First-principles data

H-covered 4H-SiC(000-1) with bilayer steps, apart from the reacting sites, reaction Si2H6(g) → SiH3* + SiH3* (dissociative adsorption; SiH3 goes to the C atom and SiH3 to the Si atom) at an atom of a step's edge and the lower terrace's nearest (bare Si and bare C), 2.62 nm² surface cell
functional: r2SCAN+rVV10
Si-C bond length of the newly formed bond in the product: 1.89 angstrom
Si-Si bond length of the newly formed bond in the product: 2.40 angstrom

hydrogen-passivated Si(100)-2×1 surface with one H bonded to each dimer Si atom, reaction Si-H* + MgCp2 → Si-C5H5* + MgH(C5H5) (ligand's swap with surface hydrogen), 1.18 nm² supercell
functional: r2SCAN+rVV10
length of the newly formed Si–C bond in the product: 1.93 angstrom